* Nb1 S3 Se1 W1, 2D sheet: PBE near-Fermi-level density of states (DOS, window half-width ≈ 0.4 eV) 0.434 states/eV per atom
* Al1 Ga2 N3 (space group Cm, No. 8), neutral vacant N site (Vac_N) (site 3 of 6), relative to the pure elements, supercell of 36 atoms: r²SCAN E_form 4.3 eV
* YSc5N6 (space group P-3m1), O substituting for N (site 3 of 3), 16.7% O: PBE near-Fermi-level density of states (DOS, window half-width ≈ 0.4 eV) 0.151 states/eV per atom
* O8 Si3 Sn1 (space group Immm, No. 71), neutral Sn-on-Si antisite (Sn_Si) (4-fold site), relative to the pure elements, supercell of 36 atoms: PW91 (remark: doubtful: it includes the strain energy of another functional's geometry) E_form 3.8 eV